Calculated properties

| Crystal | Symmetry | Functional | Remark | Result |
|---|---|---|---|---|
| LiBeVO4 | R3, No. 146 | r²SCAN | - | shear modulus 43 GPa; Young's modulus 111 GPa |
| K4Li25 | I-43m, No. 217 | r²SCAN | - | net magnetic moment 0.0 μB/atom |
| YbPd2Sn | Fm-3m, No. 225 | r²SCAN | the magnetic order is undecided | net magnetic moment 0.1 μB/atom |
| Ti5AlSn3 | P63/mcm, No. 193 | r²SCAN | - | largest atomic moment 0.61 μB; magnetisation 0.00 T; size of the spin polarisation at Fermi level 0.00 %; lead of parallel spins over the best other order -4 meV per magnetic atom |